4H-SiC (P6_3mc, #186), phosphorus-sulfur pair (PSi–SC), lowest-energy structure taken separately for each charge / r²SCAN (remark: the pair may not be bound; not checked against measurements) / transition level above valence band (+3/+2): 0.85 eV / pressure coefficient of the transition level's height above the valence band (+3/+2): 6 meV/GPa / pressure coefficient of the transition level's depth below the conduction band (+3/+2): -4 meV/GPa
Ge, boron-nitrogen pair (BGe–NGe), spin magnetic moments of 0 and 1 μB in charge states 0 and -1, respectively / HISS (remark: the pair isn't bound at some charges; this method missed its lab check) / transition level above valence band (0/-1): 0.78 eV / transition level below conduction band (0/-1): 0.29 eV
rhombohedral Bi2Te3 (R-3m), interstitial Na / DD-RSH-CAM + a hydrogenic model with r2SCAN's band mass (remark: a lower state may be missing; spin-orbit coupling matters here, and is left out; this method missed its lab check) / transition level above valence band (+1/0): 0.70 eV / transition level below conduction band (+1/0): 0.00 eV
beta-Ga2O3 (C2/m, #12), sulfur-oxygen pair (S_O–O_i), lowest-energy structure taken separately for each charge / r²SCAN (remark: the pair may not be bound; its two charges lie on unlike sites or axes; one charge would lose its carrier to a band; not checked against measurements) / transition level above valence band (0/-2): 3.19 eV / pressure coefficient of the transition level's height above the valence band (0/-2): 36 meV/GPa / pressure coefficient of the transition level's depth below the conduction band (0/-2): 9 meV/GPa
α-Al2O3 (R-3c, #167), chlorine-nitrogen pair (ClO–NO), lowest-energy structure taken separately for each charge / DD-r2SCAN (remark: its two charges lie on unlike sites or axes; not checked against measurements) / transition level above valence band (+1/0): 3.85 eV / pressure coefficient of the transition level's height above the valence band (+1/0): 1 meV/GPa / pressure coefficient of the transition level's depth below the conduction band (+1/0): 49 meV/GPa
ZrHfO4 (Pc, #7), lanthanum-vacancy pair (LaZr–VO), at an O site coordinated by 1 Hf and 2 Zr (mean distance 2.11 Å), magnetic moment 0 μB in charge state +1 and 1 μB in charge state 0 / HISS (remark: this method missed its lab check) / transition level above valence band (+1/0): 4.56 eV / transition level below conduction band (+1/0): 1.93 eV
cubic Y2O3 (Ia-3, #206), germanium-hydrogen pair (Ge_Y–H_i), lowest-energy structure taken separately for each charge / r²SCAN (remark: the pair may not be bound; its two charges lie on unlike sites or axes; not checked against measurements) / transition level above valence band (0/-2): 3.28 eV / pressure coefficient of the transition level's height above the valence band (0/-2): 11 meV/GPa / pressure coefficient of the transition level's depth below the conduction band (0/-2): 16 meV/GPa
Ru substituting for B in free-standing single-layer h-BN / r2SCAN+rVV10 (remark: such values missed their lab check) / transition level above valence band (+1/0): 0.22 eV / transition level relative to the vacuum level (+1/0): -5.82 eV / transition level above valence band (0/-1): 3.57 eV / transition level relative to the vacuum level (0/-1): -2.47 eV
self-trapped holes (a peroxide at charge +2) in amorphous InGaZnO4 (cooled at 270 K/ps), sites at the valence band top, averaged / r²SCAN (remark: a learned potential made the glass; not checked against measurements, and a related check on crystals missed) / transition level above valence band (+2/0): -0.11 eV
Al3YN4 (Cm, #8), manganese at the aluminum position (MnAl), chemically ordered alloy, 2a site, 4 N neighbors, mean bond length 1.95 Å / DD-RSH-CAM (remark: less sure for a partly filled d or f shell; this method missed its lab check) / transition level above valence band (+3/+1): 0.70 eV / transition level below conduction band (+3/+1): 3.56 eV / transition level above valence band (+1/0): 0.84 eV / transition level below conduction band (+1/0): 3.42 eV / transition level above valence band (0/-1): 1.71 eV / transition level below conduction band (0/-1): 2.55 eV
monoclinic ZrO2 (P2_1/c, #14), magnesium-magnesium pair (MgZr–MgZr), lowest-energy structure taken separately for each charge / HSE (remark: the pair may not be bound; its two charges lie on unlike sites or axes; not checked against measurements) / transition level above valence band (-2/-4): 1.99 eV / pressure coefficient of the transition level's height above the valence band (-2/-4): 14 meV/GPa / pressure coefficient of the transition level's depth below the conduction band (-2/-4): -18 meV/GPa
GaAs, bismuth at the gallium position (BiGa), spin magnetic moments of 1 and 0 μB in charge states +1 and 0, respectively / HSE / transition level above valence band (+1/0): 0.77 eV / transition level below conduction band (+1/0): 0.57 eV